crystal; method; interfacial energy σ [J/m2]
CuGa2 on 6H-SiC(0001); r²SCAN; 1.03